MACE-MPA-0 (machine-learned potential) run on B2 AgSc(110) surface, 9.6 Å thick layer finished: surface energy = 1.1 J/m^2
r²SCAN run on hcp iridium(10-10) surface, 7.1 Å thick layer finished: surface energy = 2.4 J/m^2
GGA-PBEsol run on PtSc2Li(110) surface in Fm-3m, 9.2 Å thick layer finished: surface energy = 1.4 J/m^2
GGA-PBE run on HfGeTe4(110) surface in Cmc2_1, 3.8 Å thick layer (remark: doubtful: it includes the strain energy of another functional's geometry) finished: surface energy = 0.3 J/m^2
GGA-PBEsol run on NbGeSb(100) surface in P4/nmm, 5.5 Å thick layer finished: surface energy = 1.7 J/m^2
SCAN run on Ga2CuAgO4(11-20) surface in P-6m2, 6.0 Å thick layer (remark: doubtful: it includes the strain energy of another functional's geometry) finished: surface energy = 1.1 J/m^2
GGA-PBE run on GaAl5As6 in C2/m, (100) surface, 13.4 Å film finished: surface energy = 0.5 J/m^2
SevenNet-l3i5 (machine-learned potential) run on FeCrAs2(010) surface in Pmc2_1, 12.1 Å thick layer finished: surface energy = 1.8 J/m^2
GGA-PBEsol run on FeB-type TiSi in Pnma, (100) surface, 9.7 Å film finished: surface energy = 2.6 J/m^2
CHGNet 0.3.0 (machine-learned potential) run on Sn3Y(111) surface in Pm-3m, 10.6 Å thick layer finished: surface energy = 0.3 J/m^2
GGA-PBE run on Al3GaPAs3(010) surface in Cm, 10.0 Å thick layer finished: surface energy = 0.7 J/m^2
vdW-DF-cx run on α-molybdenum disilicide(001) surface in I4/mmm, 15.6 Å thick layer (remark: doubtful: it includes the strain energy of another functional's geometry) finished: surface energy = 2.7 J/m^2
EAM (force field) run on CoMoTi(010) surface in Ima2, 5.8 Å thick layer finished: surface energy = 2.0 J/m^2
r²SCAN run on Cd4PbS5(010) surface in C2/m, 3.9 Å thick layer finished: surface energy = 0.4 J/m^2
PW91 run on Zn2MgS2Se(11-20) surface in P3m1, 7.9 Å thick layer (remark: doubtful: it includes the strain energy of another functional's geometry) finished: surface energy = 0.4 J/m^2
GGA-PBEsol run on rhombohedral lanthanum oxyfluoride(0001) surface in R-3m, 20.1 Å thick layer finished: surface energy = 0.9 J/m^2
LDA (VWN) run on β-tin(110) surface, 8.2 Å thick layer (remark: doubtful: it includes the strain energy of another functional's geometry) finished: surface energy = 0.7 J/m^2; vs observed: Sn (I41/amd): mean surface energy = 0.68 J/m² (solid at melting point)
PW91 run on TiSiC2(11-20) surface in R3m, 6.3 Å thick layer (remark: doubtful: it includes the strain energy of another functional's geometry) finished: surface energy = 1.9 J/m^2
PET-OMat-S (machine-learned potential) run on tetragonal WO3 in P4/ncc, (100) surface, 10.7 Å film (remark: doubtful) finished: surface energy = 0.9 J/m^2
PET-OMat-S (machine-learned potential) run on marcasite-type RuAs2 in Pnnm, (100) surface, 5.5 Å film finished: surface energy = 1.8 J/m^2
GGA-PBE run on hcp nickel(11-20) surface, 6.2 Å thick layer finished: surface energy = 2.2 J/m^2; vs observed: Ni (Fm-3m): mean surface energy = 1.82 J/m²
LDA run on SnGeSTe(11-20) surface in R3m, 6.2 Å thick layer (remark: doubtful: it includes the strain energy of another functional's geometry) finished: surface energy = 0.5 J/m^2
PET-OMat-S (machine-learned potential) run on CaMnFeP2 in I-4m2, (100) surface, 3.8 Å film finished: surface energy = 1.5 J/m^2
WC run on lithium cobalt phosphate (LiCoPO4) in I-4, (100) surface plane, 4.8 Å thick layer (remark: doubtful: it includes the strain energy of another functional's geometry) finished: surface energy = 0.7 J/m^2
GGA-PBEsol run on Pb3Se2Te in Immm, (001) surface, 13.2 Å film finished: surface energy = 0.4 J/m^2
GGA-PBEsol run on fluorite-type PtAl2 in Fm-3m, (110) surface, 4.2 Å film (remark: doubtful: it includes the strain energy of another functional's geometry) finished: surface energy = 1.5 J/m^2
PW91 run on Sn4Ni3(001) surface in C2/m, 15.3 Å thick layer (remark: doubtful: it includes the strain energy of another functional's geometry) finished: surface energy = 0.8 J/m^2
LDA run on PbCoNb(110) surface in F-43m, 6.3 Å thick layer (remark: doubtful: it includes the strain energy of another functional's geometry) finished: surface energy = 2.2 J/m^2
GGA-PBEsol run on Al2In2Ba(010) surface in Imm2, 4.7 Å thick layer finished: surface energy = 0.8 J/m^2
PET-OMAD-S (machine-learned potential) run on RbCsCl2(10-10) surface in P-3m1, 8.0 Å thick layer finished: surface energy = 0.1 J/m^2
LAK run on low cristobalite (silica), (100) surface plane, 10.2 Å thick layer (remark: doubtful: it includes the strain energy of another functional's geometry) finished: surface energy = 2.2 J/m^2; vs observed: SiO2 (phase not stated): mean surface energy = 0.287 J/m² (surface free energy in vacuo)
PET-OMat-S (machine-learned potential) run on FeKCl3(001) surface in Pnma, 21.3 Å thick layer finished: surface energy = 0.2 J/m^2